Computed values

compound & method & result \\
\hline
cubic SrTe(100)/trirutile MgTa₂O₆(100) & r2SCAN+rVV10 with HSE06 band edges & valence band offset of SrTe with respect to MgTa₂O₆ 3.31 eV; conduction band offset of SrTe with respect to MgTa₂O₆ 1.06 eV \\
cubic BaZrO₃(100)/orthorhombic InBr(010) & r2SCAN+rVV10 with HSE06 band edges & valence band offset of BaZrO₃ with respect to InBr -2.46 eV; conduction band offset of BaZrO₃ with respect to InBr 0.915 eV \\
orthorhombic InVO₄(011)/cubic SrTiO₃(100) & r2SCAN+rVV10 with HSE06 band edges & valence band offset of InVO₄ with respect to SrTiO₃ -1.26 eV; conduction band offset of InVO₄ with respect to SrTiO₃ 0.0561 eV \\
tetragonal YPO₄(100)/cubic ZrO₂(111) & r2SCAN+rVV10 with HSE06 band edges & valence band offset of YPO₄ with respect to ZrO₂ -0.456 eV; conduction band offset of YPO₄ with respect to ZrO₂ 2.42 eV \\